Simulation summary

| Formula | Symmetry | System | Method | Remark | Result |
|---|---|---|---|---|---|
| amorphous InGaZnO4 cooled from the melt at 3 K/ps | - | O atom (bonded to 1 In, 2 Ga and 1 Zn; 2.69 Å from the defect) at an O vacancy holding one H (charge +1; as H on metal; the missing O was bonded to 1 In, 1 Ga and 1 Zn; nearest metals In at 1.7 Å, Ga at 2.1 Å, Zn at 2.2 Å, Zn at 2.8 Å and Ga at 3.0 Å) | DFT-r2SCAN | not checked against measurements; a learned potential made the glass; without the cell's charged background, about 0.2 eV higher per unit of positive charge; with the core hole its sign may differ | initial-state O 1s core-level binding energy shift relative to the O average in the defect-free film 0.54 eV; change in the atom's initial-state O 1s binding energy on introducing the defect 0.25 eV |
| gas-phase dissociative ionization e⁻ + GeH3(SiMe3) → GeH2(SiMe3) + H⁺ + 2 e⁻ | - | - | B2GP-PLYP-D3(BJ)//ωB97X-D3(BJ) | not checked against measurements | thermochemical threshold at 0 K 16.95 eV |
| amorphous In-Ga-Zn oxide (In:Ga:Zn = 2:1:1) | - | O atom (bonded to 1 In, 1 Ga and 1 Zn; 2.92 Å from the defect) at an O vacancy holding one H (charge -1; as H on metal; the missing O was bonded to 2 In and 2 Zn; nearest metals Zn at 1.5 Å, Zn at 2.1 Å, In at 2.5 Å, In at 2.5 Å and In at 2.9 Å) | LAK on r²SCAN geometries | such values missed their lab check; a learned potential made the glass; it may ionize in a larger cell; metals trap two of the electrons, and in HSE06 such forms are almost never as stable as charge +1; includes a lasting rearrangement of the glass | C_Q (e²qQ/h) of ¹⁷O 4.16 MHz |
| single Mo adatom on a free-standing pristine 1H-NbS2 monolayer | - | where the adatom comes to rest | rev-vdW-DF2 | the spin state depends on the k-mesh | Mo magnetic moment (Hirshfeld) 0.10 Bohr magnetons; net spin moment 0.75 Bohr magnetons |
| MgGa2 | Pbam, no. 55 | DFT-r2SCAN optimised structure, c_0 < a_0 < b_0 | LAK | - | product of bulk resistivity and electron mean free path for current along a, with constant mean free path 19.0 ×10⁻¹⁶ Ω m²; resistivity–mean free path product for transport along b, constant-λ approximation 32.0 ×10⁻¹⁶ Ω m²; ρ₀λ product along c (constant mean free path approximation) 12.0 ×10⁻¹⁶ Ω m²; ratio λ/⟨σ⟩ of mean free path to direction-averaged conductivity (constant λ) 18.0 ×10⁻¹⁶ Ω m² |
| amorphous TiO2 with 4.1 OH per nm² | - | reaction C2H3O2* + H2 → AcOH + H* at a full inhibitor layer of acetic acid (bound by AcOH + OH* → C2H3O2* + H2O; 4.1 per nm²), 1.46 nm² cell | optB88-vdW//r²SCAN+rVV10 | r2SCAN+rVV10 missed its lab check on layers' densities and losses; a higher saddle may lie on the way; one patch of a glass that a learned potential made | E_a from the adsorbed state 1.74 eV; ΔE_TS (vs. separated reactants) 1.63 eV |
| BaTiO3 | P4mm | tetragonal perovskite structure, in tension along [001], other stresses relaxed | DFT-PBEsol | the same calculation in r2SCAN missed its lab check; in r2SCAN the structure is unstable, or nearly so, even before it's strained; another distortion may set in much earlier; the functionals may not fail in the same way; earlier instabilities weren't tested | tensile σ_ideal (first true-stress peak) 4.02 GPa |
| Sn + Hg system (two neutral atoms in free space) | - | lowest state found, φ defined by V(r) = (Z_1Z_2e²/4πε_0r)φ(r) | scalar-relativistic r²SCAN | not checked against measurements | Coulomb screening factor for atoms 2.6 Å apart -2.39e-05 |
| one Al atom on free-standing pristine monolayer 1H-WS2 | - | - | rev-vdW-DF2 on r²SCAN+rVV10 geometries | not checked against measurements | permeation barrier across the sheet, referenced to the landing site 4.56 eV |
| ZrO2 in the monoclinic P21/c phase | - | pinned to the (001) surface mesh of the polar phase at 0% biaxial strain, own lowest-energy film orientation | DFT-PBEsol | not checked against measurements | mean strain-clamped static permittivity, electronic plus ionic 20.7; static κ normal to the film at fixed strain, long axis out-of-plane, 2-fold axis in-plane 17.0; average ion-clamped dielectric constant ε_∞ 5.34; lowest principal low-frequency permittivity at constant strain, electronic plus ionic 16.8; intermediate principal value of the clamped static dielectric tensor 22.1; ε_max^S (static, largest principal value) 23.2 |
| Si | - | complex formed by Zn on a lattice site and Ga on a lattice site, charge 0, spin 1/2, about Cs symmetry, nucleus: Si with 3 Si at 2.32 to 2.36 Å and 1 Zn at 2.39 Å, with the most spin, mean of 2 alike | DD-PBE0 on HSE06 geometries | probably depends on the cell's size | N↑ − N↓ in the atom's Voronoi cell 0.108 electrons |
| aqueous-phase scission of the silicon–germanium bond in Si(OH)3-GeH3 (a molecular model for SiGe) by the OH⁻ ion | - | 3 added explicit waters, c(etchant) = 1 mol/L, along the associative path | r²SCAN-D4/SMD//B3LYP-D4 | this method missed its lab check; the change with temperature is unreliable; ωB97M-V's barriers for Ge and SiGe are far above those from measured etch rates | base-10 logarithm of the per-bond Eyring rate in s⁻¹ at 80 °C and an etchant concentration of 1 mol L⁻¹ 4.5 |
| amorphous HfO2 with 6.7 OH per nm² | - | reaction HfCl4 → HfCl3* + Cl* at a full inhibitor layer of methanesulfonic acid (bound by MeSO3H + OH* → CH3SO3* + H2O; 4.2 per nm²), less one molecule per cell,, 1.19 nm² cell, gas at 10 Pa | transition-state theory on HSE06-D3(BJ)//r²SCAN+rVV10 | not checked against measurements; one patch of a glass that a learned potential made; the reference layer relaxed to a lower form; with estimated vibrations | decadic logarithm of the rate coefficient in s⁻¹ for reaction out of the adsorbed state at 250 °C 2.9 |
| gas-phase reaction Ru(EtCp)Me(CO)2 + H2 → RuHMe(CO)2 + EtCpH | - | - | ωB97M(2)//PBE0-D3(BJ) | not checked against measurements; the saddle lies below the separated products; oxidative addition wasn't searched | ΔH‡ (298 K), one step, relative to separated reactants 248.4 kJ/mol |
| CH3C(O)NC* → CH3CO* + CN* on Cu(111) | - | - | optB88-vdW//rev-vdW-DF2 | not checked against measurements | Δ_rE for separately adsorbed species 0.41 eV |
| Cu_2 cluster on α-cristobalite SiO2(101) with 4.9 single silanols per nm² | - | no reaction with the surface | HSE06+D3(BJ)//r²SCAN+rVV10 | the same calculation in r2SCAN+rVV10 missed its lab check; may include a change of the surface itself | energy of the heaped or upright form less the flat-lying form -0.02 eV |